Calculated properties

rhombohedral CaGa2As2O7 (space group #155) by r2SCAN+rVV10 (remark: doubtful: it includes the strain energy of another functional's geometry) -> formation energy -2.04 eV per atom
La6In2N (space group Fm-3m) by PET-OMat-S (machine-learned potential) -> formation energy -0.58 eV per atom